Calculated properties

According to RPBE//r²SCAN+rVV10, the etch step (*CH2)(*O)2SiF + HF(g) + HF(g) → (*CH2)(*O)SiF2 + *OH + HF(g) (HF breaking the Si-O back bond, with a second HF as the proton's relay; CH2 in place of one of the site's O neighbours) on (101)-oriented α-cristobalite SiO2 with 4.9 single surface silanol groups per square nanometer (supercell cross-section 1.63 nm²) (remark: not checked against measurements) has a co-adsorption energy of both molecules before reaction (negative if bound) of -0.71 eV, a reaction energy (from the separated reactants to the separated products) of 0.47 eV, a reaction energy (from the separated reactants to the separated products, at the best site found) of -0.04 eV and a reaction energy (from the separated reactants to the adsorbed products, before desorption) of 0.21 eV.

At the ωB97M-V//r²SCAN+rVV10 level, the etch step (*Si)SiF3 + HF(g) + HF(g) → *SiH + HF(g) + SiF4(g) (HF breaking the last Si-Si back bond, with a second HF as the proton's relay; once the site has reacted with 2 HF) on (111) surface of silicon with one H atop every top-layer Si atom (1.15 nm^2 surface supercell) (remark: not checked against measurements) shows a co-adsorption energy of both molecules before reaction (negative if bound) of -0.61 eV, a reaction energy (from the separated reactants to the separated products) of -1.70 eV, a reaction energy (from the separated reactants to the adsorbed products, before desorption) of -2.21 eV and a desorption energy of both gaseous products of 0.52 eV.

According to rev-vdW-DF2//r²SCAN+rVV10, the etch step (*N)2(*NH)SiF + HF(g) + H2O(g) → (*N)2SiF2···*NH2 + H2O(g) (HF adding across the Si-N back bond (to *NH), with H2O as the proton's relay; biaxially strained by +4%) on β-Si3N4(0001) with a mixed termination of 6.0 NH2 nm⁻² and 6.0 NH nm⁻² (supercell cross-section 1.62 nm²) (remark: not checked against measurements) has a co-adsorption energy of both molecules before reaction (negative if bound) of -1.15 eV, a reaction energy (from the separated reactants to the separated products) of 0.02 eV, a reaction energy (from the separated reactants to the adsorbed products, before desorption) of -0.55 eV and a desorption energy of the gaseous product of 0.57 eV.